Cu (Fm-3m), decohesion at a (111) layer of interstitial oxygen atoms, O areal density 4.52 nm⁻², i.e. 1 per 4 in-plane primitive cells, uncharged cell, interlayer spacing 2.06 Å at the cut by r²SCAN+rVV10 on r²SCAN geometries (remark: not checked against measurements) -> segregation energy per O atom from the bulk to the relaxed fracture surface (negative for an embrittler) -1.93 eV, relative change in relaxed W_sep vs. the pure crystal -37.6 %, relaxed cleavage energy (sum over both faces) 2.32 J/m²
Ru (P63/mmc), decohesion at a (0001) layer of interstitial oxygen atoms, O areal density 3.95 nm⁻², i.e. 1 per 4 in-plane primitive cells, uncharged cell, interlayer spacing 2.13 Å at the cut by r²SCAN (remark: not checked against measurements) -> segregation energy per O atom from the bulk to the relaxed fracture surface (negative for an embrittler) -4.06 eV, relative change in relaxed W_sep vs. the pure crystal -44.7 %, relaxed cleavage energy (sum over both faces) 3.17 J/m²